{"formula": "rhombohedral aluminum carbide", "sg": "R-3m, #166", "xc": "Boltzmann equation in r²SCAN+rVV10", "relative coherence contribution to the lattice thermal conductivity at room temperature (BTE, r2SCAN) [%]": 1.16, "lattice thermal conductivity anisotropy ratio κ_max/κ_min at room temperature (BTE, r2SCAN)": 1.02, "κ_lat along the lowest-conductivity axis (T = 300 K, BTE, r²SCAN) [W m-1 K-1]": 28.79, "r2SCAN Boltzmann-equation mean phonon linewidth relative to frequency at room temperature [%]": 1.17, "mean phonon thermal conductivity κph at room temperature calculated using r2SCAN with van der Waals corrections [W m-1 K-1]": 29.3}
{"formula": "Hf3SiN2", "sg": "P63/mmc", "xc": "r²SCAN", "ΔEf [eV atom⁻¹]": -1.4}
{"formula": "HgCu2SiTeS3", "sg": "Cm, #8", "xc": "r²SCAN+rVV10 with independent particles and HSE06's gap, at long wavelengths", "zero-frequency birefringence at the independent-particle level": 0.192, "long-wavelength refractive index (IPA)": 2.91}
{"formula": "tetragonal lanthanum vanadate", "xc": "AMSET without the carriers' screening of phonons (r²SCAN's bands fitted to HSE06's, with spin-orbit coupling)", "AMSET electron drift mobility at T = 900 K [cm²/Vs]": 2, "(S²σ)_max (n-type, T = 900 K, AMSET) [μW/(cm K²)]": 2.0, "n-type Seebeck coefficient S (10¹⁹ cm⁻³, 900 K, AMSET) [uV/K]": -441, "maximum n-type thermoelectric figure of merit at 900 K for an assumed κL": 0.16, "AMSET electron mobility along the second-best axis at 900 K [cm²/Vs]": 1, "electron POP scattering rate at 900 K (undoped crystal) [per ps]": 843.0}
{"formula": "orthorhombic bismuth metasilicate", "sg": "Cmc2_1, #36", "xc": "PBE0", "magnetization M [μ_B/atom]": 0.0}
{"formula": "MnMg6O8", "sg": "Fm-3m, #225", "case": "temperature: 300, grain: 20, mass of: Mn, mass: 24.3", "xc": "Boltzmann equation in r²SCAN+U, with Mn's mass set to 24.3", "remark": "without scattering by spins", "lattice thermal conductivity along the b axis at room temperature (BTE, r2SCAN+U) with the atomic mass of one element modified [W m-1 K-1]": 17.31, "c-axis lattice thermal conductivity at room temperature from the Boltzmann transport equation in r2SCAN+U with the atomic mass of one element modified [W m-1 K-1]": 17.31, "r2SCAN+U mean phonon thermal conductivity κph from the Boltzmann transport equation for 20 nm grains at room temperature with the mass of one atomic species altered [W m-1 K-1]": 7.02}
{"formula": "Ga3Cu3SiSe8", "sg": "P-4, #81", "xc": "r²SCAN", "mass density [g/cm^3]": 5.23, "ΔE vs. competing phases [meV atom⁻¹]": 6, "atomisation energy per atom [eV atom⁻¹]": 3.57}
{"formula": "GaSbO3", "sg": "P21/c", "xc": "r²SCAN", "BTE-calculated LTC along the a axis at room temperature using r2SCAN [W m-1 K-1]": 5.00, "lattice contribution to the thermal conductivity along b at room temperature (Boltzmann transport, r2SCAN meta-GGA) [W m-1 K-1]": 4.90, "lattice thermal conductivity along [001] at room temperature obtained by solving the BTE with r2SCAN force constants [W m-1 K-1]": 3.66, "phonon mean free path at 50% cumulative lattice thermal conductivity at room temperature (BTE, r2SCAN) [nm]": 37.4, "mean κ_lat at room temperature with no phonon–isotope scattering (r2SCAN phonon BTE) [W m-1 K-1]": 4.54, "fractional four-phonon contribution to the inverse lifetime of heat-carrying phonons at room temperature from Boltzmann transport theory at the r2SCAN level [%]": 6.9}
{"formula": "CuLaS2", "sg": "P2_1/c, #14", "xc": "r²SCAN", "calculated band gap Eg [eV]": 1.5}
{"formula": "PaAs2", "sg": "P4/nmm, #129", "xc": "r²SCAN", "magnetization M [μ_B/atom]": 0.0}
{"formula": "VTi2O5", "sg": "C2/c, #15", "xc": "r²SCAN+U, from the elastic constants", "polycrystalline longitudinal sound velocity [km s⁻¹]": 8.30, "polycrystalline transverse sound velocity [km s⁻¹]": 4.41, "Debye temperature (TD) derived from the elastic tensor [K]": 665}
{"formula": "IrFe5", "sg": "Cmmm, #65", "xc": "r²SCAN", "maximum local magnetic moment [μ_B]": 2.92, "magnetic polarization J [T]": 2.30, "modulus of the electron spin polarization P(EF) [%]": 43, "energy of the lowest non-ferromagnetic order relative to the ferromagnetic state [meV per magnetic atom]": 152}
{"formula": "NiCu2O3", "sg": "Pmmn, #59", "xc": "r²SCAN", "shear modulus [GPa]": 60, "Young's modulus of elasticity [GPa]": 155}
{"formula": "La4Te7", "sg": "P-42m", "xc": "r²SCAN+rVV10", "ΔEf [eV atom⁻¹]": -1.7}
{"formula": "GaV6C4", "sg": "Cmcm, #63", "xc": "PBEsol with the coupling to phonons", "linear specific heat coefficient [mJ/(mol K²)]": 16.04}
{"formula": "Co4VTi5", "sg": "P4/mmm, #123", "xc": "r²SCAN", "cell volume per atom [Å3/atom]": 14}